PBEsol on HSE06 geometries gives Ni on the La site in hexagonal lanthanum oxide (charge +1, spin 2, about Cs symmetry, nucleus: Ni with 4 O at 1.86 to 1.93 Å, part of the defect and with the most spin) (remark: transition-metal guests' couplings missed their lab check; a lower, rearranged state exists; the orbital term is left out, and may be large) a dipolar hyperfine parameter T for ⁶¹Ni (A_∥ = A_iso + 2T) of 11.2 MHz.

HSE06 gives Ni on the Zr site in monoclinic zirconia (charge +2, spin 1, about C1 symmetry, nucleus: Ni with 6 O at 1.84 to 2.00 Å, part of the defect, 1.92 Å from the atom with the most spin) (remark: transition-metal guests' couplings missed their lab check; a lower, rearranged state exists; the orbital term is left out, and may be large) a dipolar hyperfine parameter T for ⁶¹Ni (A_∥ = A_iso + 2T) of 0.80 MHz.

DD-PBE0 on HSE06 geometries predicts that Ni on the Si site in sinoite (disilicon dinitride oxide) (charge +1, spin 5/2, about C1 symmetry, nucleus: Ni with 1 O at 1.75 Å and 3 N at 1.85 to 1.89 Å, part of the defect and with the most spin) (remark: transition-metal guests' couplings missed their lab check; the orbital term is left out, and may be large) has a dipolar hyperfine parameter T for ⁶¹Ni (A_∥ = A_iso + 2T) of -4.11 MHz.

PBEsol on HSE06 geometries predicts that a substitutional Ni impurity in diamond (carbon) (charge -1, spin 3/2, about Td symmetry, nucleus: Ni with 4 C at 1.77 Å, part of the defect and with the most spin) (remark: transition-metal guests' couplings missed their lab check; the orbital term is left out, and may be large) has a dipolar hyperfine parameter T for ⁶¹Ni (A_∥ = A_iso + 2T) of 0.00 MHz.